DFT results

polar orthorhombic (Pca21) ZrO2 with Ti on 6.25% of the cation sites, (001) film at +1% biaxial strain, one quasi-random Zr30Ti2O64 cell by DFT (LDA) (remark: not checked against measurements) -> lattice parameter a 5.253 Å, unit-cell parameter b 5.045 Å, unit-cell parameter c 4.983 Å
3R-MoS2 in R3m, interstitial Ni by hybrid DFT (HSE06) (remark: a lower state may be missing; this method missed its lab check on levels) -> zero-phonon line for electron capture in charge state +1 0.82 eV, relaxation energy for electron capture in charge state +1 0.16 eV, average phonon energy ⟨ħω⟩ for electron trapping at a defect of charge +1 39 meV, lower-bound Huang-Rhys factor for capture of an electron by the defect with charge +1 4.1, classical CC-diagram barrier to nonradiative electron trapping by a defect of charge +1 0.69 eV, emission peak energy for radiative electron capture in charge state +1 0.66 eV
added Ni atom in a-CaMgSi2O6, charge -1 e, most stable site in each amorphous cell, cell-averaged by DFT (r2SCAN) (remark: a learned potential made the glass) -> Bader charge on the Ni atom 0.08 e, net spin moment 1 Bohr magnetons
initially bare amorphous Al2O3 surface after substitution of 2 F for each of 7.2 O atoms per nm², reaction O(surface) + F2(g) → 2 F(surface) + 1/2 O2(g), cell area 1.11 nm² by r²SCAN+rVV10 (remark: not checked against measurements; a rebuilt layer, which a real surface needn't reach; one patch of a glass that a learned potential made; the slab may be too thin) -> mean energy of reaction for building up this coverage from zero -5.17 eV
amorphous InGaZnO4, H atom (of a hydroxyl; nearest O at 0.974 and 2.27 Å; its O has In at 2.23 Å (which has 5 O), In at 2.28 Å (6 O), In at 2.52 Å (6 O)) at interstitial H (charge +1; as a hydroxyl; nearest metals In at 2.4 Å, In at 2.6 Å, Ga at 2.9 Å, In at 3.0 Å and Ga at 3.1 Å) by HSE06 on r²SCAN geometries (remark: such values missed their lab check, which had only other elements; a learned potential made the glass) -> NQCC C_Q for ²H 0.279 MHz, η_Q 0.08
HfZrO4 in Pc, Si(Hf)-C(O) associate, polar orthorhombic phase, Hf and Zr in alternate (001) planes, charge +4, at a 4-fold site of O, C1 symmetry, local vibrational mode: the 4th highest of 5 by DFT (r2SCAN) -> fraction of the mode's kinetic energy on one O atom 1.75 Å from the defect Si atom 0.02
Si_Ru at the Σ3 (111)[1-10] STGB in CsCl-type RuAl, one impurity atom per 0.62 nm² by DFT (r2SCAN) (remark: not checked against measurements) -> ΔE_seg for the lowest-energy segregation site, bulk RuAl substitutional reference (negative = attractive) -1.38 eV
gaseous IrH(PF3)3⁻, doublet, anion of: hydridotris(trifluorophosphine)iridium by ωB97X-D3(BJ) -> d(Ir–H) 1.605 Å, Ir–P distance (center to ligand) 2.165 Å, smallest angle subtended at iridium by its hydrogen and phosphorus neighbours 91 deg, ∠(H–Ir–P)_max 92 deg, angle between two Ir–P bonds 120 deg
silicon (100)-(2×1) surface with one NH2 group and one hydrogen atom per dimer and the groups lined up on one side of the row, gain peak (mostly the symmetric N-H stretch of weakly hydrogen-bonded NH2 bonded to Si) in the infrared difference spectrum (after less before, reacting groups only, field normal to the surface, 20 cm-1 line width) of the step N-H* + MoO2Cl2 → N-MoO2Cl* + HCl, simulation cell of 1.2 nm² by r²SCAN+rVV10 (remark: the product may have lower forms) -> harmonic vibrational frequency 3503 cm⁻¹
a-SiO2 with a surface OH coverage of 4.1 per nm², tetrakis(dimethylamido)zirconium adsorbed on a full inhibitor layer of (dimethylamino)trimethylsilane (bound by SiMe3(NMe2) + H* → SiC3H9* + C2H7N; 2.8 per nm²), less one molecule per cell,, at a gas pressure of 10 Pa, in a 1.45 nm² simulation cell by transition-state theory on optB88-vdW//r²SCAN+rVV10 (remark: not checked against measurements; one patch of a glass that a learned potential made; the slab has a lower form; with estimated vibrations) -> base-10 logarithm of the equilibrium fractional coverage of the intact adsorbate at 250 °C, without reactions -5.9
the Σ19 (32-50) twin boundary in WC-type WC by PBEsol + Landauer transport (remark: the same calculation in r2SCAN missed its lab check on pure metals' clean boundaries) -> area-normalized resistance 10.0 fΩ m², R̄ 75.1 %, area-normalized Landauer conductance 0.07481 ×10¹⁵ S/m²
the gas-phase dissociation PHF → PH + F by B2GP-PLYP-D3(BJ)//ωB97X-D3(BJ) (remark: not checked against measurements) -> bond dissociation energy at 0 K 4.64 eV
1L-MoSe2 on polar 1L-Ga2Se3 (α-In2Se3 type), √3×√3 polar layer rotated 30° and strained to the 2×2 MoSe2 lattice, with its polarization and tetrahedrally coordinated side toward the overlayer by r²SCAN+rVV10 (remark: not checked against measurements) -> valence band maximum relative to the vacuum above (at 0.50 of the way from Γ to K in the supercell's folded zone) -5.254 eV, VBM weight on layer 1 from the bottom 100 %, VBM weight on layer 2 from the bottom 0.00 %, conduction band minimum relative to the vacuum above (at K in the supercell's folded zone) -3.999 eV, fraction of the CBM probability density in layer 1 from the bottom 0.00 %, fraction of the CBM probability density in layer 2 from the bottom 100 %
polar orthorhombic HfO2 in Pca21, O(i)-H(i) associate, charge +1, at a 3-fold site of O, C1 symmetry, local vibrational mode: the highest of 4, mainly a stretch of O-H by RPBE at r²SCAN's lattice (remark: the structure may be metastable in r2SCAN) -> harmonic frequency 3513 cm⁻¹
uncovered (0001) face of cobalt, C atom (in CH3In; bonded to 3 H and In) of reacted InMe3 (split into CH3In (on Co) and 2 × CH3 (on Co)), coverage 1.19 × 10¹⁴ cm⁻² by r²SCAN ΔSCF on r²SCAN+rVV10 geometries (remark: not checked against measurements; other products may be lower; the hole is probably overscreened in this small cell; a charge-transfer final state, so the main line may lie higher) -> E_B(C 1s) + Φ(adsorbate-free surface) − E_B(C 1s, C bonded to 3 H and In in gas-phase InMe3) -0.33 eV, final-state (screening) part of the C 1s shift (relative to C bonded to 3 H and In in gaseous InMe3, after adding the adsorbate-free surface's work function) -2.00 eV
Ir(111): SiH3OC(CH3)(CHC(CH3)(O))* -> SiH2OC(CH3)(CHC(CH3)(O))* + H* by r²SCAN+rVV10//rev-vdW-DF2 (remark: not checked against measurements; a lower, chelated state may have been missed; a pose with a barely broken bond is lower) -> energy of reaction with all species adsorbed separately -1.95 eV